Computed values

| crystal | symmetry | method | result |
|---|---|---|---|
| orthorhombic TcNiTlF6 | Imma, #74 | r2SCAN+U | effective hole mass parallel to a 9.4 m0; hole effective mass along the c axis 45 m0 |
| monoclinic YLa3Te6 | P21/c, #14 | r2SCAN+rVV10 | calculated smallest direct gap 1.59 eV; calculated fundamental gap including spin–orbit effects 1.21 eV |
| tetragonal RuNi3La4Si4 | P-4m2, #115 | r2SCAN | C11 134 GPa; C12 26.1 GPa; C13 39.5 GPa; C33 51.2 GPa; C44 20.4 GPa; C66 49.5 GPa |
| tetragonal Mg3Gd5 | P4/mmm, #123 | r2SCAN | real part of the dielectric function at 633 nm -2.3; imaginary permittivity ε″ at 633 nm 19 |